Calculations on inward N diffusion at stepped Ir(211) (the most weakly bound atom of an adsorbed layer of 9.6 N atoms/nm² (7 per cell), with the others left on the surface, from its most stable site on the surface to that up to 2.15 Å deep) with r²SCAN+rVV10 on rescaled rev-vdW-DF2 geometries (remark: not checked against measurements; metastable, as a structure with two adatoms bonded lies lower) yield an overall barrier (without zero-point energy) of 1.60 eV.
Calculations on F in-diffusion at Si-terminated tetragonal WSi2(112) (the most weakly bound atom of an adsorbed layer of 4.8 F atoms/nm² (4 per cell), with the others left on the surface, from its most stable site on the surface to that up to 2.15 Å deep) with r²SCAN+rVV10 on rescaled rev-vdW-DF2 geometries (remark: not checked against measurements; the saddle leads to a state with another adatom moved) yield an overall barrier (without zero-point energy) of 5.29 eV.
With rev-vdW-DF2, we obtain for N diffusion toward the surface at the Si-terminated (021) face of C49-phase TiSi2 (axes a < c < b, the most weakly bound atom of an adsorbed layer of 4.9 N atoms/nm² (4 per cell), with the others left on the surface, from its most stable site up to 2.37 Å deep to that on the surface) (remark: not checked against measurements; the real surface would probably be partly covered by its own adatoms) an overall barrier (without zero-point energy) of 0.62 eV, a zero-point correction to the barrier of -0.02 eV and a rate prefactor (300 °C) of 6.8e+12 s⁻¹.
With r²SCAN+rVV10 on rescaled rev-vdW-DF2 geometries, we obtain for H in-diffusion at the Mo/Si-terminated tetragonal MoSi2(110) surface (the most weakly bound atom of an adsorbed layer of 9.3 H atoms/nm² (5 per cell), with the others left on the surface, from its most stable site on the surface to that up to 2.15 Å deep) (remark: not checked against measurements; metastable, as a structure with two adatoms bonded lies lower) an overall barrier (without zero-point energy) of 1.40 eV.
Calculations on the etch step (*O)3Si(OCH3) + HF(g) + HF(g) → (*O)2SiF(OCH3) + *OH + HF(g) (HF breaking the Si-O back bond, with a second HF as the proton's relay) on α-cristobalite SiO2(101) with 4.9 OCH3 per nm² (1.63 nm² cell) with r²SCAN+rVV10 (remark: this method missed its lab check on barriers; a better way to the gas may need less) yield an overall barrier (largest rise from any state to a later one, desorption included) of 1.33 eV.
Calculations on near-surface Cl diffusion into the Al-terminated Al3Ta(110) slab (1.4 Cl atoms/nm², from its most stable site on the surface to that 2.15 to 5 Å deep) with rev-vdW-DF2 (remark: not checked against measurements; the saddle leads to a state with a displaced host atom) yield an overall barrier (without zero-point energy) of 6.81 eV.
Calculations on outward hopping of atomic C at the Mo(100) facet (1.3 C atoms/nm², from its most stable site up to 2.15 Å deep to that on the surface) with rev-vdW-DF2 (remark: this method missed its lab check) yield an overall barrier (without zero-point energy) of 2.14 eV, a zero-point correction to the barrier of -0.04 eV and a rate prefactor (300 °C) of 1e+13 s⁻¹.
With r²SCAN+rVV10 on rescaled rev-vdW-DF2 geometries, we obtain for diffusion of subsurface B toward the Si-terminated ZrSi2(021) surface (axes c < a < b, 1.6 B atoms/nm², from its most stable site up to 2.58 Å deep to that on the surface) (remark: not checked against measurements; metastable, as a structure with a displaced host atom lies lower; the saddle leads to a state with a displaced host atom) an overall barrier (without zero-point energy) of 0.48 eV.